DFT results

[PET-OMat-S (machine-learned potential)] VRuTe3 (R-3): formation energy = -0.22 eV per atom
[r2SCAN+rVV10] Ta2Co3Sn (P63/mmc): formation energy = 0.00 eV per atom
[hybrid DFT (HSE06)] Zr2CrTiMn2 (Cmcm): formation energy = 0.77 eV per atom
[DFT-PBEsol] La2C2N4ClF (Pm): formation energy = -1.50 eV per atom
[r2SCAN+D3(BJ)] HfSn2S4Se2 (C2/m): formation energy = -0.89 eV per atom
[r2SCAN+D3(BJ)] PdSnSe4 (C2/m), two-dimensional structure, 1L: formation energy = -0.28 eV per atom
[DFT-PBEsol] LaPtSi2 (Cmcm): formation energy = -1.09 eV per atom
[AM05] La3Co (Pnma) (remark: doubtful: it includes the strain energy of another functional's geometry): formation energy = -0.01 eV per atom
[vdW-DF2] ordered Mg0.5Zn0.5O (Pmma) (remark: doubtful: it includes the strain energy of another functional's geometry): formation energy = -2.29 eV per atom
[DFT (r2SCAN)] Ba2SiSSe3 (P2_1/m): formation energy = -1.75 eV per atom
[DFT-PBEsol] ZrGa2Al3 (C2/c): formation energy = -0.31 eV per atom
[hybrid DFT (HSE06)] Ni2Al (Pnma) (remark: doubtful: it includes the strain energy of another functional's geometry): formation energy = -0.53 eV per atom
[hybrid DFT (HSE06)] VMo2 (P2_1/m) (remark: doubtful: it includes the strain energy of another functional's geometry): formation energy = -0.10 eV per atom
[PET-MAD-S 1.6 (machine-learned potential)] SrScCuSSe2 (Cmcm): formation energy = -1.78 eV per atom
[PET-OMat-S (machine-learned potential)] CrFe5Al4 (P4/mmm): formation energy = -0.26 eV per atom
[DFT (r2SCAN)] ZrCoSi (Pnma): formation energy = -0.83 eV per atom